Simulation summary

Within rev-vdW-DF2, the elementary step *Hf(NH2)F4 → *Hf(HF)(NH)F3 on the Hf/N-terminated (100) surface of HfN (remark: this method missed its lab check) is found to have a forward activation barrier from the adsorbed reactant of 2.46 eV.